With LAK on r²SCAN geometries, we obtain for an H atom (neighbours Ga at 1.57 Å (which has 3 O), Zn at 1.82 Å (4 O); nearest O at 2.29 and 2.56 Å) at interstitial H (charge -1; as H on metal; nearest metals Ga at 1.6 Å, Zn at 1.8 Å, Ga at 2.9 Å, Ga at 3.2 Å and In at 3.4 Å) in a-InGaZnO (In:Ga:Zn = 3:2:1) (remark: such values missed their lab check, which had only other elements; a learned potential made the glass; usually not the lowest form at this charge) a ²H C_Q of 0.082 MHz and an electric field gradient asymmetry parameter of 0.30.
Calculations on an H atom (of a hydroxyl; nearest O at 1.028 and 1.49 Å; its O has In at 2.16 Å (which has 6 O), In at 2.28 Å (5 O), In at 2.40 Å (6 O)) at interstitial H (charge -1; as a hydroxyl; nearest metals In at 2.3 Å, In at 2.7 Å, In at 2.7 Å, In at 2.8 Å and In at 3.1 Å) in glassy In2O3 with DFT-r2SCAN (remark: such values missed their lab check, which had only other elements; a learned potential made the glass; it may ionize in a larger cell; metals trap two of the electrons, and in HSE06 such forms are almost never as stable as charge +1; includes a lasting rearrangement of the glass) yield a ²H C_Q of 0.140 MHz and an electric field gradient asymmetry parameter of 0.13.